Formula & Space group & System & Method & Remark & ²⁷Al principal hyperfine constant A$_{ii}$ (smallest in magnitude) [MHz] & Aluminum-27 A-tensor principal value ranked second by magnitude [MHz] & Aluminum-27 A-tensor principal value with the largest magnitude [MHz] \\
\hline
AlN & - & Ge-vacancy pair ($\mathrm{Ge_{Al}}$–$\mathrm{v_{Al}}$), charge +1, spin 3/2, about Cs symmetry, nucleus: Al with 4 N at 1.87 to 1.90 Å, 3.18 Å from the atom with the most spin, mean of 2 alike & DFT-HSE06 & the isotropic part lacks core polarization & -8.91 & -9.68 & -10.0 \\
alpha-Al2O3 & R-3c & Cl on O's site next to Ga on Al's site, charge +2, spin 1/2, about C1 symmetry, nucleus: Al with 6 O at 1.81 to 2.02 Å, 1.86 Å from the atom with the most spin & DFT-HSE06 & the isotropic part lacks core polarization & -25.9 & -28.3 & -28.5 \\